First-principles data

Formula, Symmetry, System, Method, Remark, Result
TlAlMo2O8, P-3m1, -, DFT-r2SCAN, -, lattice parameter a 5.566 Å; c-axis lattice parameter 7.362 Å; mass density 4.634 g/cm^3; average distance from each atom to its closest neighbor 1.869 Å; min. internuclear distance 1.724 Å
MgAu5Ag2, C2/m, "neutral Mg vacancy, 32-atom cell, from the pure elements", r²SCAN+SOC, doubtful: it includes the strain energy of another functional's geometry, E_f 2.0 eV
Ba2 Pt1 Si1, R3m, -, DFT-r2SCAN, -, density of states within about 0.4 eV of the Fermi energy 0.727 states/eV per atom
S3 Se2 Y6, C2/m, "Y-site Hf (next to 6 S), on 1 of 18 sublattice sites", DFT-r2SCAN, -, density of states within about 0.4 eV of the Fermi energy 0.595 states/eV per atom